crystal, case, method, remark, log10 of the pseudo-first-order Eyring rate constant per bond in s⁻¹ at 80 °C and 1 mol/L etchant
"breaking of the Si-O bond in a cluster model of SiO2, Si(OSiH3)F2-OSiH3, on reaction with NH2O⁻ in the aqueous phase", "explicit solvation by 3 further H2O, 1 mol dm⁻³ etchant, by an associative mechanism", PBE0-D3(BJ)/SMD//B3LYP-D4, this method missed its lab check; the change with temperature is unreliable, 2.8
the aqueous cleavage of the Si-O bond of Si(OH)2F-OSiH3 (a cluster model of SiO2) by HO2⁻ (keeping its O-O bond), "3 further explicit waters, etchant at 1 mol/L, associative path", DLPNO-CCSD(T)/CBS//B3LYP-D4 plus ωB97M-V/SMD solvation, this method missed its lab check; the change with temperature is unreliable, 1.9